Calculated properties

Ta2Re2C3 (R-3m) was studied in r2SCAN, where its volume equals 12 Å³ per atom. Within HSE06, CaMgMnN$_2$ (P-3m1, No. 164) is found to have a volume of 13 Å³ per atom.